Calculated properties

Zr₂Ta₃Fe (R-3m, no. 166)
functional: TPSS
density of states within about 0.4 eV of the Fermi energy: 0.843 states/eV per atom

Cr₃Co (Pm-3n, no. 223), neutral vacancy on the cobalt sublattice, 32-atom simulation cell, Cr-rich chemical potentials
functional: DFT (PBEsol)
defect formation enthalpy ΔHf: 2.82 eV

TaW₂B₆ (R-3m, no. 166)
functional: r2SCAN meta-GGA
density of states within about 0.4 eV of the Fermi energy: 0.306 states/eV per atom
ΔH_mix relative to TaB₂ (P6/mmm) and WB₂ (P6/mmm): -19.21 meV atom⁻¹

Mo₅B₂P (Fmmm, no. 69)
functional: r2SCAN meta-GGA
unit cell dimension a: 8.437 Å
unit-cell edge length b: 8.445 Å
c-axis length: 11.10 Å